DFT results

[r²SCAN+D3(BJ)] NbIn2 [#123]: energy of formation = -0.10 eV/atom
[SOGGA] PtCdAg2 [P-6m2]: energy of formation = -0.01 eV/atom
[DFT-PBEsol] Fr2HfF6 [#164]: energy of formation = -3.40 eV/atom
[r²SCAN+SOC] BaPdCuGa [R3m]: energy of formation = -0.48 eV/atom
[DFT-PBEsol] WCoIr [#44]: energy of formation = -0.13 eV/atom
[r²SCAN+rVV10] Ca2H2O2ClBr [P3m1] (remark: doubtful: it includes the strain energy of another functional's geometry): energy of formation = -2.34 eV/atom
[DFT (LDA)] ZrSi [F-43m]: energy of formation = 0.50 eV/atom; vs experiment: ZrSi (phase not stated): formation enthalpy -35.4 kcal/mol (298 K)
[DFT-PBEsol] PtGe2 [#225]: energy of formation = -0.36 eV/atom
[DFT-r2SCAN] AuTe2S [#8]: energy of formation = 0.02 eV/atom
[DFT-PBEsol] CsNaHgF6 [P3m1]: energy of formation = -1.73 eV/atom
[DFT-HSE06] ScTiNbAu [P4mm]: energy of formation = -0.22 eV/atom
[optB88-vdW] RhCu3Ag [#8]: energy of formation = 0.12 eV/atom
[DFT-r2SCAN] HfNb3Sn2 [#38]: energy of formation = -0.21 eV/atom
[PBEsol+D3(BJ)] Li2AlH5 [#123]: energy of formation = -0.12 eV/atom
[revTPSS] YSc2InN4 [Cmmm]: energy of formation = -1.34 eV/atom
[DFT (LDA)] ScHfZnGa [#99] (remark: doubtful: it includes the strain energy of another functional's geometry): energy of formation = -0.41 eV/atom
[DFT-r2SCAN] ScV2N3 [#71]: energy of formation = -1.46 eV/atom
[PBEsol+D3(BJ)] Cd5SSe4 [#160]: energy of formation = -0.51 eV/atom
[vdW-DF3-opt1] Ba2AuSb [#123]: energy of formation = -0.93 eV/atom
[DFT-r2SCAN] LaTaNbPt2 [#119]: energy of formation = -0.52 eV/atom
[PET-OMat-S (machine-learned potential)] Ba4SiGeS4Se4 [#6]: energy of formation = -1.49 eV/atom
[WC] Y2Ni2GeSi [#187] (remark: doubtful: it includes the strain energy of another functional's geometry): energy of formation = -0.82 eV/atom
[DFT-HSE06] TiMo2 [#129] (remark: doubtful: it includes the strain energy of another functional's geometry): energy of formation = -0.05 eV/atom
[DFT-HSE06] RuCu7 [Fm-3m] (remark: doubtful: it includes the strain energy of another functional's geometry): energy of formation = 0.18 eV/atom
[SOGGA] ScHfRuCo [#216]: energy of formation = -0.53 eV/atom
[SevenNet-l3i5+D3(BJ) (machine-learned potential)] InSiTe2S [#5]: energy of formation = -0.37 eV/atom
[PET-MAD-S 1.6 (machine-learned potential)] NbRuCu [#107]: energy of formation = -0.12 eV/atom
[DFT-r2SCAN] Ca2PdGe [#38]: energy of formation = -0.71 eV/atom
[DFT-PBEsol] WNi3Zn2 [#123]: energy of formation = -0.19 eV/atom
[DFT (LDA)] MgPbSe2 [Pmn21]: energy of formation = -0.77 eV/atom
[optPBE-vdW] Ti3Pd [#63]: energy of formation = -0.28 eV/atom
[DFT (LDA)] AlGa3Sb3As [Pm] (remark: doubtful: it includes the strain energy of another functional's geometry): energy of formation = -0.16 eV/atom